DFT results

With DFT (PBEsol), we obtain for the (11-20) surface of BaCdOS (P63mc) (6.3 Å film) an electron affinity of 2.62 eV. Calculations on the (010) face of HgI4SnTl2 (C2/m) (7.0 Å film) with HSE06 hybrid DFT yield an electron affinity of 3.47 eV. Calculations on the (010) surface of SrLaCuSe3 (P21/m) (4.1 Å film) with HISS+SOC yield an electron affinity of 2.75 eV. Calculations on the (100) face of hafnium(IV) oxide (HfO2) (Pbcn) (9.8 Å film) with HSE06 hybrid DFT yield an electron affinity of 2.91 eV. When HfO2 (phase not stated) is measured, the electron affinity is 2.5 eV. Calculations on the (110) face of AsCs2F6Rb (Fm-3m) (10.0 Å film) with optB88-vdW yield an electron affinity of 2.02 eV. With DFT-LDA, we obtain for the (100) surface of OsSbTe (P21/c) (12.1 Å film) an electron affinity of 4.73 eV. Calculations on the (0001) face of calcium iridate (CaIrO3) (R-3) (9.7 Å film) with DFT (PBEsol) yield an electron affinity of 4.87 eV. With DFT (PBEsol), we obtain for the (010) face of Ba2HPPd (P21/m) (8.8 Å film) an electron affinity of 1.74 eV. With DFT-LDA, we obtain for the (10-11) face of calcium hafnium oxide (CaHfO3) (R-3) (9.1 Å film) an electron affinity of 1.93 eV. With PBEsol+D3, we obtain for the (100) surface of Cu2InGaSe2Te2 (C2) (11.8 Å film) an electron affinity of 3.72 eV. With DFT (PBEsol), we obtain for the (11-20) face of MgPbSSe (P-6m2) (8.0 Å film) an electron affinity of 3.62 eV. With optB86b-vdW, we obtain for the (100) face of BiS3Sc (P21/m) (12.2 Å film) an electron affinity of 5.90 eV. With HSE12, we obtain for a neutral Sc vacancy in a sheet of InS3Sc (20-atom cell) (remark: doubtful: the cell, or its vacuum, may be too small for this result) an electron affinity of 5.12 eV. With BLYP, we obtain for the (010) surface of Bi3AsTe3 (P21/m) (8.6 Å film) an electron affinity of 4.30 eV. Calculations on the (100) face of BeS5Zn4 (I-4m2) (5.6 Å film) with r2SCAN meta-GGA yield an electron affinity of 3.70 eV. With r2SCAN+rVV10, we obtain for the (100) surface of Pb5Se2Te3 (Immm) (4.4 Å film) (remark: doubtful: the cells may differ in a second way, such as a distortion that only some of them made, so their differences needn't come from the stated change) an electron affinity of 3.43 eV. Calculations on the (100) face of Ag2GeSSe2 (Cmc21) (12.1 Å film) with vdW-DF3-opt2 yield an electron affinity of 4.85 eV. Calculations on the (11-20) face of Ba4BrHN2 (R-3m) (6.0 Å film) with DFT (PBEsol) yield an electron affinity of 1.67 eV. With rev-vdW-DF2, we obtain for an ultrathin sheet of cobaltic chloride (CoCl3) (R-3) (2 layers) an electron affinity of 5.59 eV. With r2SCAN+rVV10, we obtain for the (100) face of Cl4Cs2O2Os (I4/mmm) (3.6 Å film) an electron affinity of 3.95 eV. Calculations on the (010) face of Cu2SnTe3 (Imm2) (6.4 Å film) with WC yield an electron affinity of 4.59 eV. Calculations on a (010) slab of F4NiSr (about 7 Å thick (on the ordered crystal's own axes), with Cl for the outermost F) with HSE06 hybrid DFT yield an electron affinity of 3.66 eV. Calculations on a sheet of SnPt3S2Se6 with BEEF-vdW (remark: doubtful) yield an electron affinity of 4.90 eV. With HSE06+D3, we obtain for an ultrathin sheet of Cl2GeY2 (R-3m) (3 layers) an electron affinity of 3.90 eV. With DFT (PBEsol), we obtain for the (010) surface of Ba2SrSn2Sb4 (C2/m) (5.3 Å film) an electron affinity of 3.11 eV. With r2SCAN meta-GGA, we obtain for the (001) face of Hf3Lu4O12 (P-1) (12.4 Å film) an electron affinity of 2.19 eV. Calculations on the (100) face of BiSbSrZn (I4/mmm) (4.5 Å film) with DFT (PBEsol) yield an electron affinity of 3.94 eV. Calculations on the (11-20) face of S3SnSr (R-3) (10.2 Å film) with HSEsol yield an electron affinity of 4.56 eV. Calculations on an ultrathin sheet of GaInSe3 (C2/m) (1 layer) with r2SCAN+D3(BJ) yield an electron affinity of 4.81 eV. Calculations on a sheet of VOF3 (Cmc21) (1 layer) with r2SCAN+D3(BJ) yield an electron affinity of 6.93 eV. Calculations on the (11-20) face of BrHOSr (P63mc) (8.3 Å film) with WC yield an electron affinity of 1.29 eV. With r2SCAN meta-GGA, we obtain for the (10-11) face of alpha-quartz germanium(IV) oxide (P3121) (3.4 Å film) an electron affinity of 5.86 eV.